the gas-phase dissociative ionization e⁻ + Cr(CO)5(SMe2) → Cr(CO)4(SMe2)⁺ + CO + 2 e⁻; r2SCAN-D4//ωB97X-D3(BJ) (remark: not checked against measurements; the double hybrid and the other functionals disagree; a ground state's spin is unsure); thermochemical threshold Eth(0 K): 9.03 eV
nitrogen on the oxygen site near the Al2O3/Al0.25Ga0.75N(0001) interface, Al0.25Ga0.75N(000-1)/a-Al2O3, N face, interface 2, 4.5 Å into a-Al2O3, site coordinated by 3 Al; HISS (remark: one site in one model; the same calculation in HSE06 missed its lab check); +1/0 trap level above the Al0.25Ga0.75N valence band edge: 1.76 eV; 0/-1 trap level above the Al0.25Ga0.75N valence band edge: 2.41 eV
α-Al2O3(0001) hydroxylated to 15.3 bridging OH/nm², reaction O-H* + (O)2Zr(NMe2)2* → (O)3Zr(NMe2)* + HNMe2 (later ligand exchange; following O-H* + Zr(NMe2)4 → O-Zr(NMe2)3* + HNMe2 and then O-H* + O-Zr(NMe2)3* → (O)2Zr(NMe2)2* + HNMe2; the grafted Zr is bonded to two O and one OH of the surface), slab area 1.37 nm² per cell; RPBE//r2SCAN+rVV10 (remark: not checked against measurements); reaction energy ΔE with the products at infinite separation: -0.85 eV; reaction energy excluding product desorption: -0.89 eV; energy cost of releasing the product molecule from the surface into the gas phase: 0.04 eV
Si(100)-(2×1), with one H on each dimer atom, band of the symmetric Al-C stretch of CH3 bonded to Al (one mode per cell) at the reacting site after the step Si-H* + AlMe3 → Si-AlMe2* + CH4, 1.2 nm² cell; r2SCAN+rVV10 (remark: not checked against measurements; the product may have lower forms); IIR per cell (E ⊥ surface): 12 km/mol